First-principles data

TASK gives HfTi2MoC2N2 [C2] (Imm2 order) a density of states within about 0.4 eV of the Fermi level of 0.325 states/eV per atom.

mBEEF gives Lu3Si [Pm-3m, cubic] a density of states within about 0.4 eV of the Fermi level of 0.959 states/eV per atom.

PBEsol predicts that In5GaP2As4 [P4mm, tetragonal] (at a pressure of 4.5 GPa) has a density of states within about 0.4 eV of the Fermi level of 0.454 states/eV per atom.

r2SCAN gives KFeO3 [Pm-3m, cubic] (uud state) a density of states within about 0.4 eV of the Fermi level of 0.461 states/eV per atom, a spin polarisation near the Fermi level of -28.71 %, a largest spin moment on one atom of 2.841 μB and an energy relative to the parallel start of 285.9 meV per Fe atom.

PBEsol+D3 gives BeCu2SiTeSe3 [P1, triclinic] (ordered P1 structure with 50% unlike-atom pairs) a density of states within about 0.4 eV of the Fermi level of 0.260 states/eV per atom.

r2SCAN predicts that Mo2NbSnS8 [Amm2, orthorhombic] (under uniaxial strain of -2.4% in the [001] direction, other dimensions fixed) has a density of states within about 0.4 eV of the Fermi level of 0.361 states/eV per atom.

TM predicts that ordered Ba0.5Sr0.5Co2P4 [P4/mmm, tetragonal] (+2% isotropic strain within the (001) plane) has a density of states within about 0.4 eV of the Fermi level of 0.553 states/eV per atom.

HSE06 predicts that MnFeCd [Pnma, orthorhombic] (using the MnFeGa cell parameters) has a density of states within about 0.4 eV of the Fermi level of 0.197 states/eV per atom, a spin polarisation near the Fermi level of 3.36 % and a largest spin moment on one atom of 4.147 μB.

HSE06 predicts that Co7Ge3Si [P-6m2, hexagonal] has a density of states within about 0.4 eV of the Fermi level of 0.206 states/eV per atom, a spin polarisation near the Fermi level of 0.59 % and a largest spin moment on one atom of 1.810 μB.

r2SCAN+D3(BJ) gives ordered Hf0.8Zr0.2S1.6Te0.4 [C2/m, monoclinic] (at a pressure of 1 GPa) a density of states within about 0.4 eV of the Fermi level of 0.148 states/eV per atom.

r2SCAN+rVV10 gives In4Al2N3Sb3 [P3m1, trigonal] (at a pressure of 1.5 GPa) a density of states within about 0.4 eV of the Fermi level of 0.328 states/eV per atom.

HSE06 gives Cd3S2Te [P-3m1] a density of states within about 0.4 eV of the Fermi level of 0.103 states/eV per atom.

LDA predicts that CaSn2Cd3O6 [P4mm, tetragonal] (using the CaSn2Zn3O6 cell parameters) has a density of states within about 0.4 eV of the Fermi level of 0.262 states/eV per atom.

vdW-DF2 predicts that Pb2Hg2SnSe5 [R3m] has a density of states within about 0.4 eV of the Fermi level of 0.227 states/eV per atom.

TM predicts that Cu5Co7 [P3m1] has a density of states within about 0.4 eV of the Fermi level of 0.726 states/eV per atom, a spin polarisation near the Fermi level of -54.43 % and a largest spin moment on one atom of 1.672 μB.

r2SCAN+rVV10 predicts that ordered TiReS3.5Se0.5 [P3m1, trigonal] (at a pressure of 2 GPa) has a density of states within about 0.4 eV of the Fermi level of 0.532 states/eV per atom, a spin polarisation near the Fermi level of 23.56 % and a largest spin moment on one atom of 0.696 μB.

LDA predicts that ordered TaAs0.5P0.5 [Imm2, orthorhombic] (ordered Imm2 structure with 33% unlike-atom pairs) has a density of states within about 0.4 eV of the Fermi level of 0.211 states/eV per atom.

r2SCAN+D3(BJ) gives Hf2Zr2NbS10 [P3m1, trigonal] (at a pressure of 1.5 GPa) a density of states within about 0.4 eV of the Fermi level of 0.194 states/eV per atom.

PBEsol predicts that VAu2 [Cmcm, orthorhombic] has a density of states within about 0.4 eV of the Fermi level of 0.934 states/eV per atom and a largest spin moment on one atom of 1.859 μB.

PBEsol predicts that ordered HfV3Si0.5Ge1.5 [C2, monoclinic] has a density of states within about 0.4 eV of the Fermi level of 0.913 states/eV per atom.

MVS predicts that MnGe4 [Fmmm] has a density of states within about 0.4 eV of the Fermi level of 0.401 states/eV per atom and a largest spin moment on one atom of 2.572 μB.

PBEsol predicts that VCoSi [Pnma] (+2% biaxial strain in the (010) plane) has a density of states within about 0.4 eV of the Fermi level of 0.751 states/eV per atom, an energy relative to the unstrained cell of 8.387 meV/atom and a mean in-plane stress, positive in tension of 5.587 GPa.

r2SCAN+D3(BJ) predicts that C10H6As4O4 [Fmmm, orthorhombic] (-2.4% isotropic strain within the (001) plane) has a density of states within about 0.4 eV of the Fermi level of 0.059 states/eV per atom.

PBEsol predicts that ZrCo2Ge3 [I4/mmm] (-1% biaxial strain in the (001) plane) has a density of states within about 0.4 eV of the Fermi level of 0.643 states/eV per atom, an energy relative to the unstrained cell of 2.448 meV/atom and a mean in-plane stress, positive in tension of -2.428 GPa.

mBEEF predicts that Ni2AgCu6Sn3 [Imm2] (at 20 GPa) has a density of states within about 0.4 eV of the Fermi level of 0.336 states/eV per atom.

r2SCAN+rVV10 predicts that WVSTe3 [P3m1, trigonal] (↑↓↑↓ spin stacking of (0001) planes) has a density of states within about 0.4 eV of the Fermi level of 0.224 states/eV per atom, a largest spin moment on one atom of 1.158 μB and an energy relative to the ferromagnetic start of -0.04 meV per V atom.

PBEsol gives Hf2ZrVO8 [P-42m, tetragonal] a density of states within about 0.4 eV of the Fermi level of 0.226 states/eV per atom, a spin polarisation near the Fermi level of 99.59 % and a largest spin moment on one atom of 0.922 μB.

PBEsol predicts that Pt7Ag4 [C2/m, monoclinic] has a density of states within about 0.4 eV of the Fermi level of 0.771 states/eV per atom.

HSE06+D3(BJ) gives AgSb2Br12 [P-1] (+2.4% biaxial strain in the (001) plane) a density of states within about 0.4 eV of the Fermi level of 0.209 states/eV per atom.

rVV10 gives HfTaTeSSe2 [Pm, monoclinic] (+2.4% biaxial (001) strain at constant perpendicular cell length) a density of states within about 0.4 eV of the Fermi level of 0.520 states/eV per atom, an energy relative to the unstrained cell of 11.91 meV/atom and a mean in-plane stress, positive in tension of 2.996 GPa.

mBEEF gives Ti2TaAlIr4Pt8 [Fmm2, orthorhombic] a density of states within about 0.4 eV of the Fermi level of 0.457 states/eV per atom.

revTPSS gives Zr6CN5 [C2/m] (-2% uniaxial strain along [010]) a density of states within about 0.4 eV of the Fermi level of 0.281 states/eV per atom.